DFT results

## rhombohedral Cu2Al2Ti in R-3m, no. 166
GAM results
remark: doubtful: it includes the strain energy of another functional's geometry
mixing energy relative to TiCu4 and TiAl4 in the I4/m structure: -35.25 meV per atom